DFT results

- wurtzite aluminium nitride, ruthenium dopant on an aluminum site (Ru_Al), charge +2, spin 1/2, about Cs symmetry, nucleus: Ru with 4 N at 1.86 to 1.96 Å, part of the defect and with the most spin: PBEsol on HSE06 geometries (remark: transition-metal guests' couplings missed their lab check; the orbital term is left out, and may be large) isotropic ¹⁰¹Ru hyperfine coupling a 36.4 MHz, axial ¹⁰¹Ru hyperfine coupling b (A∥ = a + 2b) -27.1 MHz
- interstitial C near the SiO2/4H-SiC interfaces on both polar faces (model 3), 3.6 Å into the 4H-SiC from interface 2, the C face, (000-1), of 4H-SiC against SiO2, bonded to 1 C + 3 Si at charge +2, bonded to 1 C + 3 Si at charge -2: HISS (remark: one site in one model; includes a wider rearrangement of the stack; its depth differs with its charge; the same calculation in HSE06 missed its lab check) effective correlation energy U (charge 0) 0.08 eV
- unsupported (110) slab of rutile TiO2 (space group P42/mnm) containing 6 cation layers, 2 × 1 lateral cell, no adsorbates, 2 N-for-O substitutions and 1 O vacancy per 38 Å² of cell area, dopants in the outermost cation plane: r2SCAN+rVV10 (remark: not checked against measurements; the k-mesh can miss a band edge) ionisation energy (face near the dopants) 6.56 eV, ionisation energy (far face) 7.37 eV, electron affinity (face near the dopants) 4.49 eV, electron affinity (far face) 5.30 eV, calculated band gap (counting any surface states) 2.07 eV
- bare, unpassivated (001) surface of the C54 polymorph of TiSi2, F atom (bonded to C, and to Ti of the surface; one of 2 alike) of intact adsorbed CF2, adsorbate coverage of 0.64 per nm²: r2SCAN ΔSCF on r2SCAN+rVV10 geometries (remark: not checked against measurements; the thin slab distorts; the surface is metastable, as it has a lower form; at best metastable, as a reacted form is lower) core-level F 1s binding-energy shift (relative to F bonded to C in gaseous CF2, after adding the adsorbate-free surface's work function) -5.56 eV, initial-state part of the F 1s shift (relative to F bonded to C in gaseous CF2, after adding the adsorbate-free surface's work function) -1.42 eV, final-state (screening) part of the F 1s shift (relative to F bonded to C in gaseous CF2, after adding the adsorbate-free surface's work function) -4.14 eV
- Si-doped wurtzite Zn0.67Mg0.33O with Si on 2.08% of cation sites and charge-compensating vacancies on 2.08% of cation sites, 0 GPa, Zn30Mg16SiO48 quasirandom supercell, single configuration: r2SCAN+rVV10 mean Born effective charge of Zn (perpendicular to c) 2.00 e, mean Born effective charge of Zn (along c) 2.04 e, mean Born effective charge of Mg (perpendicular to c) 1.91 e, mean Born effective charge of Mg (along c) 1.98 e, mean Born effective charge of Si (perpendicular to c) 3.05 e, mean Born effective charge of Si (along c) 3.52 e
- ZrO2 in the amorphous state, reaction Zr-O + HBr → Zr-Br + H-O of one molecule with one Zr-O bond, bond with min. ETS among those tested: rev-vdW-DF2 on r2SCAN+rVV10 geometries (remark: barely checked against measurements; a learned potential made the glass; probably about 0.2 eV too low, to judge by coupled cluster on molecules; the search is unsure in glasses with a metal; the molecule may have easier ways to react) activation barrier (from the molecule's lowest state beside the bond) 0.06 eV
- freestanding (210)-oriented antipolar Pbca HfO2 thin film with a thickness of 8 cation layers, indexed in a 10.0 × 5.2 × 5.0 Å basis, double-sided H2O adsorption, 6 per side per 73 Å² cell: r2SCAN on r2SCAN+rVV10 geometries (remark: not checked against measurements; sensitive to the arrangement of H) magnitude of the difference between its faces' vacuum levels 0.00 eV
- loss of one H atom from adsorbed HCOOH to the Ru(0001) surface, leaving COOH* and H*, at a CH3 precoverage of 5.9 per nm², simulation cell of 1.02 nm² in the surface plane: harmonic transition-state theory on optB88-vdW//rev-vdW-DF2 (remark: the same calculation in rev-vdW-DF2 missed its lab check on clean surfaces' barriers) log10 of the forward rate constant in s⁻¹ (200 °C) 8.2, log10 of the forward rate constant in s⁻¹ (300 °C) 8.9, log10 of the forward rate constant in s⁻¹ (400 °C) 9.4, log10 of the backward rate constant in s⁻¹ (300 °C, per site at unit coverages) 1.6
- zinc-blende CdTe [F-43m], Cr on Cd's site, net spin 4 μB at charge 0 and 5 μB at charge -1: DD-r2SCAN (remark: such values missed their lab check) emission width at 0 K (electron capture at charge 0) 0.10 eV
- Si substituting for Ru at the coincidence interface of RuAl(110) with Si-terminated 3C-SiC(111), interfacial solute density of one atom per 1.64 nm², 13:20 surface cells in coincidence at 16.1°, SiC side strained by 0.8% and -1.3%: r2SCAN (remark: not checked against measurements; an idealized interface, with no sites tried inside the SiC; the host has moments that may be an artifact) segregation energy from a substitutional site in bulk RuAl (negative if bound) (most stable site) -0.65 eV
- YAG (Y3Al5O12) [Ia-3d], Au on Al's site, on the 24d site with 4 O neighbours at a mean 1.77 Å: HSE06 (remark: spin-orbit coupling matters here, and is left out; less sure for a partly filled d or f shell; the host's gap may be too narrow) transition level above valence band (+1/0) 1.45 eV, transition level below conduction band (+1/0) 4.84 eV, transition level above valence band (0/-1) 2.94 eV, transition level below conduction band (0/-1) 3.35 eV, transition level above valence band (-1/-2) 3.50 eV, transition level below conduction band (-1/-2) 2.79 eV
- gaseous fluorotrimethylsilane (SiMe3F), C atom (bonded to 3 H and Si; one of 3 alike), isolated molecule: all-electron r2SCAN ΔSCF on r2SCAN+rVV10 geometries core-level C 1s binding-energy shift (relative to C bonded to 4 H in gaseous CH4) -0.73 eV